Compound  Space group  Functional  Gap slope with pressure [meV/GPa]  Calculated gap slope with log volume [eV]  Calculated least direct gap slope with log volume [eV]  Log moment slope with log volume  Hydrostatic bulk modulus [GPa]
IrCdF6  R-3, rhombohedral  r2SCAN meta-GGA  -22.9  0.63  0.63  0.03  27.5